* BaLa₃Ru₇IrB₈ [P1̄]: r2SCAN meta-GGA net spin moment 0.00 μB per atom
* YBe2 [Fd-3m]: r2SCAN meta-GGA net spin moment 0.00 μB per atom
* Ti₄W₆O₂₅ [Cmmm]: r²SCAN+U (remark: the magnetic order is undecided) net spin moment 0.01 μB per atom
* GdCu₈Mg₃VSi₃Te₄Se₁₂ [Pm]: r2SCAN meta-GGA (remark: the magnetic order is undecided) net spin moment 0.28 μB per atom
* Ba₂SrLa₂Al₂O₉ [I4/mmm]: r2SCAN meta-GGA net spin moment 0.00 μB per atom
* La₄CuAu₂As₈ [C2]: r2SCAN meta-GGA net spin moment 0.00 μB per atom
* K₂Th₂Se₅ [Cmc2₁]: r2SCAN meta-GGA net spin moment 0.00 μB per atom
* Bi₂Te₃ [Fd3̄m]: r²SCAN+rVV10 net spin moment 0.00 μB per atom
* LuNiSn₂ [Pnma]: r2SCAN meta-GGA net spin moment 0.00 μB per atom
* RuO₂ [Pbcn]: r2SCAN meta-GGA net spin moment 0.00 μB per atom
* CaCu4P2 [P42/mnm]: r2SCAN meta-GGA net spin moment 0.00 μB per atom
* K₂InIO₆ [Fm3̄m]: r2SCAN meta-GGA net spin moment 0.00 μB per atom